Computed values

DFT-r2SCAN run on SnZrHf2O8 [Pmmm, #47], lanthanum incorporated on the hafnium sublattice (La_Hf) (site 1 of 2), 1 of 4 replaced finished: lattice constant a = 3.315 Å, lattice constant b = 6.882 Å, lattice constant c = 6.876 Å, mean distance from the doped site to its 6 nearest neighbours = 2.310 Å, change in volume per atom = 4.810 %
DFT (LDA) run on 1T-tantalum disulfide, 2D sheet, N = 2 layers finished: density of states within about 0.2 eV of the Fermi level = 0.498 states/eV per atom
DFT (LDA) run on PbTl2GeTe2 [R3m], sheet, 1 layer finished: formation energy = 0.07 eV per atom
DFT-PBEsol run on Rh2YGe2(100) slab [I4/mmm, #139], slab thickness = 6.1 Å finished: work function = 4.26 eV
optB88-vdW run on WTi2Si6 [C222, #21], neutral titanium-on-tungsten antisite (Ti_W), supercell size: 36 atoms finished: density of states within about 0.4 eV of the Fermi level = 0.309 states/eV per atom
DFT (LDA) run on SnSSe [P3m1, #156], 2D sheet, 1L nanosheet (remark: doubtful) finished: ionization energy = 6.19 eV
PBE0@PBE run on LiGaS2 [Pna21], (010) surface, 3.9 Å film finished: ionization energy = 7.71 eV
DFT-PBE run on NiPd(10-11) slab [R-3m, #166], slab thickness = 9.3 Å finished: magnetic moment = 0.52 μB per atom
DFT-PBEsol run on β-yttrium disilicate(110) slab, slab thickness = 10.7 Å finished: ionization energy = 6.39 eV
DFT-PBE run on NbSiC2(11-20) slab [P6_3mc, #186], slab thickness = 8.0 Å finished: work function = 3.82 eV
DFT-PBE run on NiFe2O3(001) slab [I4/mmm, #139], slab thickness = 6.5 Å finished: mean distance to the nearest neighbour = 2.081 Å, distance between the film's outermost nuclei = 4.553 Å, shortest distance between two atoms = 2.046 Å
DFT-PBE run on zirconium carbosulfide MAX phase, neutral vacant sulfur site (Va_S), 32-atom simulation cell, with respect to the elemental phases finished: formation energy = 3.99 eV